Calculated properties

Q: What does r²SCAN give for GaAlN$_{2}$ [P3m1] (38% unlike-species pairs, P3m1 ordering) (remark: doubtful: it includes the strain energy of another functional's geometry)?
A: The energy measured from that of the P3m1 ordering with an unlike-pair fraction of 25% is -0.152 meV/atom.

Q: What does r2SCAN+D3(BJ)-ATM give for In$_{4}$TeSe$_{2}$S [P3m1] (12% unlike-species pairs, P3m1 ordering) (remark: doubtful: it includes the strain energy of another functional's geometry)?
A: The energy measured from that of the P3m1 ordering with an unlike-pair fraction of 25% is 0.290 meV/atom.